1. hydrogen-covered 2×1 silicon (001) surface, band of the Ge-H stretch of GeH2 bonded to two Si (the lower in wavenumber of 2 such; one mode per cell) at the reacting site before the step H* + H* → H2(g) (with one atom from each of two neighbouring top atoms that aren't dimerised (SiH-H and GeH-H); each site atom also has an outer H), 2.4 nm² per periodic cell: rev-vdW-DF2 (remark: not checked against measurements) out-of-plane IR intensity per cell 8.5 km/mol